1. gaseous InMe(SiMe3), name: methyl(trimethylsilyl)indium: binary-encounter-Bethe (BEB) theory on G0W0 levels//ωB97X-D3(BJ) (remark: not checked against measurements) σ_ion (total, electron impact, 8 eV) 0.425 Å², σ_ion (total, electron impact, 10 eV) 1.25 Å², σ_ion (total, electron impact, 12 eV) 2.33 Å², σ_ion (total, electron impact, 15 eV) 4.83 Å², σ_ion (total, electron impact, 20 eV) 9.92 Å², σ_ion (total, electron impact, 30 eV) 16.6 Å²
2. gaseous Rh(EtCp)2, name: bis(ethylcyclopentadienyl)rhodium: binary-encounter-Bethe (BEB) theory on G0W0 levels//ωB97X-D3(BJ) (remark: not checked against measurements) σ_ion (total, electron impact, 8 eV) 0.737 Å², σ_ion (total, electron impact, 10 eV) 2.63 Å², σ_ion (total, electron impact, 12 eV) 4.87 Å², σ_ion (total, electron impact, 15 eV) 10.0 Å², σ_ion (total, electron impact, 20 eV) 19.5 Å², σ_ion (total, electron impact, 30 eV) 32.8 Å²